DFT results

[PBE+D3(BJ)] matlockite-type CaHBr, +1% biaxial strain in the (001) plane: theoretical smallest direct gap = 3.785 eV
[B3LYP] tetragonal LaSi₂TaO₈ (space group I4̄m2): theoretical smallest direct gap = 4.921 eV
[GLLB-SC] rhombohedral Sc₃GaO₆ (space group R3): theoretical smallest direct gap = 7.777 eV
[GW (G0W0@PBE)] cristobalite-type BPO₄ (space group I4̄): theoretical smallest direct gap = 10.69 eV
[DFT (PBE)] BaTiO3 (space group P63/mmc): theoretical smallest direct gap = 1.742 eV [observed: BaTiO3 (tetragonal, P4mm): smallest direct gap = 3.05 eV (single crystal, 298 K, from k^2 extrapolation, optical absorption edge)]
[HSE06@PBE] monoclinic Ag₆STeI₂ (space group C2): theoretical smallest direct gap = 1.364 eV
[DFT (PBEsol)] rhombohedral ScAlO₃ (space group R3̄c), at 20 GPa: theoretical smallest direct gap = 4.110 eV
[PBE0@PBE] monoclinic Na₅InSe₂S₂ (space group P2₁), -1% uniaxial strain along [001]: theoretical smallest direct gap = 3.381 eV
[r2SCAN+D3(BJ)] trigonal In₃GaTe₂S₂ (space group P3m1), +1.5% biaxial strain in the (0001) plane: theoretical smallest direct gap = 0.682 eV
[HSE06@PBE] monoclinic Ge₂HfN₄ (space group Pm), +3% biaxial strain in the (010) plane: theoretical smallest direct gap = 2.454 eV
[HSE06@PBE] monoclinic ZnAl₂ZrN₄ (space group Pm), at 3 GPa: theoretical smallest direct gap = 3.896 eV
[HSE06@PBE] GeSi7 (space group C2/m), -0.75% biaxial strain in the (010) plane: theoretical smallest direct gap = 1.184 eV